r2SCAN+rVV10 run on SnMe4 adsorbed on α-cristobalite SiO2(101) with 4.9 single silanols per nm², 0.61 intact molecules per nm² finished: shortest nonbonded distance from adsorbate C to surface H = 2.32 Å, largest change in Sn-C bond length on adsorption = 0.012 Å